With CHGNet 0.3.0+D3(BJ) (machine-learned potential), we obtain for 4H-GaSe (sheared by +4.5% between the [1-100] and [11-20] axes) an E_strain of 1.764 meV per atom and a τ of 0.598 GPa. With PBEsol+U, we obtain for anatase TiO2 (-2% (001) biaxial strain) an E_strain of 8.901 meV per atom and a mean in-plane stress (negative in compression) of -6.012 GPa. Calculations on orthorhombic Bi3SnGaZn (Imm2) (sheared by +2.25% between the [001] and [100] axes) with SevenNet-l3i5 (machine-learned potential) yield an E_strain of 0.301 meV per atom and a τ of 0.132 GPa. With PET-OMAD-S (machine-learned potential), we obtain for hexagonal MoGe2 (P6222) (-1.5% (0001) biaxial strain) an E_strain of 6.613 meV per atom and a mean in-plane stress (negative in compression) of -4.936 GPa. Calculations on tetragonal Rh4Cr (I4/m) (-3% (001) biaxial strain) with MACE-MPA-0 (machine-learned potential) yield an E_strain of 34.50 meV per atom and a mean in-plane stress (negative in compression) of -14.12 GPa. Calculations on rhombohedral BiSnInAg3 (R3) (sheared by +1.5% between the [0001] and [1-100] axes) with PET-OMat-S (machine-learned potential) (remark: doubtful: the cells may differ in a second way, such as a distortion that only some of them made, so their differences needn't come from the stated change) yield an E_strain of 0.219 meV per atom and a τ of 0.091 GPa. Calculations on monoclinic CdLiI3 (C2/m) ([100] axis strained uniaxially by -1.6%) with rev-vdW-DF2 yield an E_strain of 0.557 meV per atom and an axial stress under uniaxial loading (tensile positive) of -0.304 GPa. With r²SCAN, we obtain for tetragonal PtRh3Y4 (P4/mmm) (+2% (110) biaxial strain) (remark: doubtful) an E_strain of 7.765 meV per atom. Calculations on tetragonal PdRhLaSbAs (P4/nmm) (-3% (001) biaxial strain) with GGA-PBEsol yield an E_strain of 19.99 meV per atom and a mean in-plane stress (negative in compression) of -4.876 GPa. Calculations on CaH2 (Fm-3m) (+1% biaxial strain in the (001) plane) with mBEEF yield an E_strain of 1.196 meV per atom and a mean in-plane stress (negative in compression) of 1.098 GPa. With GGA-PBEsol, we obtain for cubic TaKO3 (Pm-3m) (sheared by +1.5% between the [110] and [001] axes) an E_strain of 0.891 meV per atom and a τ of 1.492 GPa. Calculations on 21H-SiC (P3m1) (-3% biaxial strain in the (0001) plane) with GGA-PBEsol yield an E_strain of 36.97 meV per atom and a mean in-plane stress (negative in compression) of -20.19 GPa. With PET-MAD-S 1.6 (machine-learned potential), we obtain for rhombohedral Al2Cu3AgIr2 (R3m) (+1% (0001) biaxial strain) an E_strain of 2.905 meV per atom and a mean in-plane stress (negative in compression) of 3.476 GPa. Calculations on monoclinic GaIn5Se6 (Cm) (+2% (001) biaxial strain) with rev-vdW-DF2 yield an E_strain of 5.053 meV per atom and a mean in-plane stress (negative in compression) of 1.378 GPa. With rigid-ion Morse (force field), we obtain for ilmenite-type MgGeO3 ([1-100] axis strained uniaxially by -1%) an E_strain of 0.952 meV per atom and an axial stress under uniaxial loading (tensile positive) of -3.109 GPa. Calculations on Ti4Mo3 (C2/m) (-3% biaxial strain in the (100) plane) with EAM (force field) yield an E_strain of 29.06 meV per atom and a mean in-plane stress (negative in compression) of -9.633 GPa.